Computed values

formula & space group & system & functional & remark & isotropic ¹¹B hyperfine coupling a [MHz] & axial ¹¹B hyperfine coupling b (A∥ = a + 2b) [MHz] \\
\hline
BN & No. 216 & V$_{\mathrm{B}}$-H$_{\mathrm{i}}$, charge +1, spin 3/2, about C3v symmetry, nucleus: B with 4 N at 1.53 to 1.57 Å, 1.53 Å from the atom with the most spin, mean of 6 alike & r²SCAN on HSE06 geometries & a state with opposed spins is lower; not HSE06's ground state; in a test radical the isotropic part was over 25% off the all-electron value & -7.70 & 0.92 \\